First-principles data

r²SCAN gives H interstitial in low-density amorphous InGaZnO$_4$ (5.53 g/cm³) (defect charge 0, H bridging Zn and In at 1.69 and 2.43 Å respectively, H to nearest O 2.27 Å) (remark: a learned potential made the glass) a Bader charge of H of -0.15 e.